- YSb3S6 [P21/m, no. 11]: r2SCAN+rVV10 ΔHf -0.84 eV atom⁻¹
- CuIn3Sb2Te2 [P-4m2, no. 115]: r2SCAN+rVV10 density ρ 5.82 g cm⁻³, energy above the convex hull of competing phases 13 meV/atom, cohesive energy per atom 3.07 eV atom⁻¹
- Mo2CuAl5 [P4/mmm, no. 123]: r2SCAN ΔHf -0.31 eV atom⁻¹
- CaSn3S4 [Pm, no. 6]: r2SCAN+rVV10 theoretical band-gap energy 0.57 eV
- orthorhombic distrontium silicide: HSE06 theoretical smallest valence-to-conduction band separation at the same k-point 0.79 eV
- ZrTi2Ge [P42/n, no. 86]: r2SCAN ΔHf -0.51 eV atom⁻¹
- Na2MnO2 [C2/c]: r2SCAN elastic shear modulus 31 GPa, E 81 GPa
- LaTiSbO6 [P312, no. 149]: HSEsol ΔHf -2.78 eV atom⁻¹
- Mn3Co4Ge [Im-3m, no. 229], (211)-oriented surface: r2SCAN surface energy per unit area 2.46 J m⁻²
- Mg2In2Te5 [C2], (001) surface: r2SCAN surface energy per unit area 0.34 J m⁻²
- NbTeSe [R3m, no. 160]: r2SCAN+D4 sliding energy barrier 2.05 meV/Å^2, interlayer sliding barrier (at the harder gap if there are two) 2.05 meV/Å^2
- CaY5Ag6 [Cmmm, no. 65]: r2SCAN V/N 23.9 Å^3/atom